DFT results

crystal  space group  method  Tc within anisotropic Migdal-Eliashberg theory at the r2SCAN level [K]
trigonal Ni2In3  P-3m1  anisotropic Eliashberg theory in r²SCAN  0.0